Crystal; Symmetry; Case; Functional; Result; lab value
trigonal I6 Mg2 Pb1; #164; -; a fit to the RPA's screening (on r2SCAN's bands); range-separation parameter 1.17 Å⁻¹; -
tetragonal F1 O5 Rb1 Sb2; #119; -; r2SCAN+rVV10; ΔHf -1.89 eV/atom; -
Li6Bi4O9; C2/m; -; a learned potential, which relaxed it where DFT didn't; "average atomic volume at the MLIP-relaxed geometry 12.90 A^3/atom; MLIP formation energy of the MLIP-relaxed structure -1.620 eV/atom; energy above hull after MLIP-only relaxation 58 meV per atom"; -
monoclinic Al1 F6 Li2 Na1; #4; spin-restricted; r2SCAN+rVV10; ΔHf -3.49 eV/atom; -
monoclinic Au3 Se2 Tl1; #12; -; DFT (PBEsol); volume per atom 26.5 A^3/atom; -
orthorhombic Cl3 Ti1; #58; -; DFT (PBE); "maximum atomic magnetic moment μ_max 0.81 Bohr magnetons; magnetization 0.12 T; abs(P(EF)) 100 %; FM stabilisation energy against the most favourable competing order 8 meV per magnetic atom"; -
orthorhombic Cs1 K1 Pt1; #62; -; hybrid DFT (HSE06); calculated VBM–CBM gap 2.15 eV; -
orthorhombic Ba1 Hg1 S4 Sn1; #40; -; DFT (PBE); "calculated density 4.74 g/cc; formation energy ΔEcp relative to the most competing phases -23 meV per atom; E_coh 3.37 eV/atom"; Ba1 Hg1 S4 Sn1 (β, orthorhombic): density 5.01 g/cm³ (calculated from X-ray cell)